First-principles data

| Compound | Symmetry | System | Functional | Remark | Result | experiment |
|---|---|---|---|---|---|---|
| Bi2TeSe | R-3m | (11-20) surface, 7.0 Å film | GGA-PBEsol | - | surface energy per unit area 0.38 J/m² | - |
| trigonal HfZrN2 | P-3m1 | - | LDA | - | electronic density of states near the Fermi level (within about 0.4 eV) 0.320 states/eV per atom | - |
| B2CS | - | atomically thin sheet | revTPSS | - | conduction band minimum below the vacuum level 3.31 eV | - |
| rhombohedral ReAg2Cl6 | R-3 | neutral V_Re, 36-atom host supercell, chemical potentials taken from the elemental phases | r²SCAN+rVV10 | not the ground state; doubtful: it includes the strain energy of another functional's geometry | formation energy 3.66 eV | - |
| tetragonal RbKBrI | P4/mmm | neutral V_Br, 32-atom host supercell, chemical potentials taken from the elemental phases | GGA-PBEsol | - | formation energy 4.03 eV | - |
| trigonal ZnSiN2 | P3m1 | neutral V_Zn, 36-atom host supercell | GGA-PBE | - | calculated largest gap near E_F 0.765 eV; calculated energy gap between occupied and unoccupied states 0.000 eV | - |
| C49 TiSi2 | Cmcm | - | GGA-PBE | - | electronic density of states near the Fermi level (within about 0.2 eV) 0.263 states/eV per atom | - |
| hexagonal Al2SeS | P-6m2 | neutral S_i, 32-atom supercell, +1.5% in-plane biaxial strain, (0001)-oriented in the ordered crystal's frame, pure-element reservoirs | PBE+D3 | doubtful: it includes the strain energy of another functional's geometry | formation energy -0.86 eV | - |
| tetragonal CuO (101) surface | P42/mmc | film thickness 5.1 Å | RPBE | - | vacuum work function 5.42 eV | CuO (C2/c): work function 5.34 eV (photoelectric threshold of semiconductor, surface possibly not fully clean) |
| monoclinic CdTa2O6 | C2/m | - | GGA-PBEsol | - | ΔH_f -2.53 eV per atom | - |
| trigonal Ga6As5N | P31m | - | r²SCAN | - | alloy formation enthalpy from the P63mc parent compounds GaN and GaAs 91.51 meV per atom | - |
| hexagonal NbWS2Se2 | P-6m2 | neutral W_Nb, 24-atom host supercell, chemical potentials taken from the elemental phases | GGA-PBE | doubtful: it includes the strain energy of another functional's geometry | formation energy 0.58 eV | - |